DFT results

According to DFT (r2SCAN), tetragonal KH4F5 in I41/a has an average atomic basin volume of potassium from Bader analysis of 19.2 Å3, an average atomic basin volume of hydrogen from Bader analysis of 1.0 Å3 and an average atomic basin volume of fluorine from Bader analysis of 17.9 Å3.

According to DFT (r2SCAN), La3Ag4Zn2 in C2/m has a d_NN(Ag–Zn) of 2.67 Å, a d_NN(La–Zn) of 3.26 Å and a d_NN(La–Ag) of 3.27 Å.

At the DFT (r2SCAN) level, orthorhombic MoNi4Ru in Cmcm shows a N_4d(E_F) of Mo in states/(eV·Mo atom) of 0.59, a N_3d(E_F) of Ni in states/(eV·Ni atom) of 0.61 and a N_4d(E_F) of Ru in states/(eV·Ru atom) of 0.95.

According to DFT (r2SCAN), tetragonal TiTa5Mo4 in P4/mmm has a ΔE_f of -0.1 eV per atom.

At the DFT (r2SCAN) level, orthorhombic YMg14Cu in Amm2 shows an intraband plasma frequency of 3.99 eV, a Fermi velocity v_F (rms) of 5.56 ×10⁵ m/s, a product of resistivity and mean free path of 18.8 ×10⁻¹⁶ Ω m², a lowest Drude plasma frequency of 2.92 eV, a plasma frequency along the direction where it is highest of 4.59 eV and a resistivity × MFP along the best axis of 14.9 ×10⁻¹⁶ Ω m².

According to DFT (r2SCAN), HfGe in P63/mmc has a color coordinate L* of 74, an a* of 0.00, a b* value of 2 and a CIELAB chroma C* of 2.

At the r2SCAN+rVV10 level, trigonal ErAgP2Se6 in P-31c shows an effective mass of conduction electrons within the a–b plane of 1.0 m_e and an electron effective mass along [001] of 5.5 m_e.

At the DFT (r2SCAN) level, the 193Ir Mössbauer resonance in cubic Y2RuIr in Fm-3m shows an isomer shift at Ir nuclei with respect to a metallic Ir absorber of 1.35 mm/s and an Ir quadrupole splitting of 0.00 mm/s.

At the r2SCAN+U level, Tm2Mn2O7 in Fd-3m shows a d_NN(Mn–O) of 1.91 Å and a d_NN(Tm–O) of 2.12 Å.

At the r2SCAN+rVV10 level, trigonal WMo3Te6Se2 in P3m1 shows a 5d orbital population per W atom (occupied states) of 5.2, a centre of gravity of the occupied W 5d states with respect to the top of the valence band of -2.42 eV, a 4d orbital population per Mo atom (occupied states) of 5.4, a centre of gravity of the occupied Mo 4d states with respect to the top of the valence band of -2.63 eV, a 5s orbital population per Te atom (occupied states) of 1.8 and a centre of gravity of the occupied Te 5s states with respect to the top of the valence band of -11.37 eV.

At the r2SCAN+rVV10 level, tetragonal Sr3Te2S in I4/mmm shows an average volume per atom of 34 Å³ per atom.

According to DFT (r2SCAN), tetragonal Sr2Pd4In3Bi in P-4m2 has a width of the photon-energy range with hyperbolic dispersion of 0.00 eV and a mean interband ε″ (800–2500 nm) of 45.

At the r2SCAN+U level, AgNiF6 in R-3 shows an average QTAIM charge of Ag of 1.60 e, an average QTAIM charge of Ni of 1.76 e and an average QTAIM charge of F of -0.56 e.

According to DFT (r2SCAN), monoclinic La8CuAu2 in C2/m has a C11 of 59.7 GPa, a C12 of 23.3 GPa, a C13 of 26.0 GPa, a C22 of 53.9 GPa, a C23 of 31.2 GPa and a C33 of 51.8 GPa.

At the DFT (r2SCAN) level, rhombohedral Sc8SbAs3Te4 in R-3m shows a 400–700 nm absorption cross section per volume of a sphere in water in the small-particle limit of 12 μm²/μm³ and a 700–1350 nm absorption cross section per volume of a sphere in water in the small-particle limit of 9.5 μm²/μm³.

At the r2SCAN+U level, monoclinic Sr4LaMn5O15 in C2/m shows a C11 of 350 GPa, a C12 of 106 GPa, a C13 of 104 GPa, a C22 of 340 GPa, a C23 of 93.8 GPa and a C33 of 346 GPa.